Calculated properties

Crystal	Theory	Remark	Result
a single Na adatom on Ir(100)	transition-state theory on PBEsol with r2SCAN+rVV10's prefactor	the same calculation in r2SCAN+rVV10 missed its lab check on barriers; only a scale, as the barrier is under 3 kT	rate per path of hopping in the easiest direction (400 °C) 2.2e+11 s⁻¹
single ruthenium adatom on rhodium (111) subjected to 3% in-plane biaxial compression	transition-state theory on r2SCAN+rVV10 with PBEsol's prefactor	not checked against measurements; the slab's magnetism may be an artefact; only a scale, as the barrier is under 3 kT	rate per path of hopping in the easiest direction (250 °C) 1.4e+11 s⁻¹; rate per path of hopping in the easiest direction (400 °C) 2.6e+11 s⁻¹
single Co adatom on Al(111) with 0.25 ML Mn substituted into the top layer	transition-state theory on r2SCAN+rVV10	not checked against measurements; the adatom is metastable, as it's lower once it enters or rearranges the surface; the adatom is partly embedded, or the surface buckles under it; functionals disagree on its spin; the added element's arrangement is assumed; the prefactor is assumed, and may be tenfold off	rate per path of hopping in the easiest direction (25 °C) 20000 s⁻¹; rate per path of hopping in the easiest direction (100 °C) 1.3e+06 s⁻¹; rate per path of hopping in the easiest direction (250 °C) 1.6e+08 s⁻¹; rate per path of hopping in the easiest direction (400 °C) 2.4e+09 s⁻¹
single Cu adatom on a monolayer of Cu adopting the in-plane lattice of Pt(111)	transition-state theory on PBEsol with r2SCAN+rVV10's prefactor	not checked against measurements; the added element's arrangement is assumed; only a scale, as the barrier is under 3 kT	rate per path of hopping in the easiest direction (25 °C) 2.3e+11 s⁻¹; rate per path of hopping in the easiest direction (100 °C) 3.7e+11 s⁻¹; rate per path of hopping in the easiest direction (250 °C) 6.4e+11 s⁻¹; rate per path of hopping in the easiest direction (400 °C) 8.7e+11 s⁻¹
a single Zr adatom on Mo(100)	transition-state theory on PBEsol	the same calculation in r2SCAN+rVV10 missed its lab check on barriers	rate per path of hopping in the easiest direction (25 °C) 0.064 s⁻¹; rate per path of hopping in the easiest direction (100 °C) 36 s⁻¹; rate per path of hopping in the easiest direction (250 °C) 48000 s⁻¹; rate per path of hopping in the easiest direction (400 °C) 2.6e+06 s⁻¹
single Ru adatom on Cu(111) with 0.25 ML Co substituted into the top layer	transition-state theory on r2SCAN+rVV10 with PBEsol's prefactor	not checked against measurements; the added element's arrangement is assumed	rate per path of hopping in the easiest direction (25 °C) 5500 s⁻¹; rate per path of hopping in the easiest direction (100 °C) 270000 s⁻¹; rate per path of hopping in the easiest direction (250 °C) 2.3e+07 s⁻¹; rate per path of hopping in the easiest direction (400 °C) 2.7e+08 s⁻¹
individual Ag adatom on W(110) at +1.5% (tensile) in-plane biaxial strain	transition-state theory on RPBE	not checked against measurements; the prefactor is assumed, and may be tenfold off; only a scale, as the barrier is under 3 kT	rate per path of hopping in the easiest direction (400 °C) 8.4e+11 s⁻¹
a single Mn adatom on Re(0001)	transition-state theory on PBEsol with r2SCAN+rVV10's prefactor	the same calculation in r2SCAN+rVV10 missed its lab check on barriers; only a scale, as the barrier is under 3 kT	rate per path of hopping in the easiest direction (100 °C) 1e+11 s⁻¹; rate per path of hopping in the easiest direction (250 °C) 2.3e+11 s⁻¹; rate per path of hopping in the easiest direction (400 °C) 3.6e+11 s⁻¹